## TiSi3TaC5 (space group P3m1), neutral Ti vacancy, 40-atom cell, from the pure elements
r2SCAN+SOC results
formation energy E_f: 6.06 eV